Calculated properties

Task: estimate the r²SCAN+SOC result for TaNb₂C₃ [Immm, No. 71].
Answer: V/N 11 Å3/atom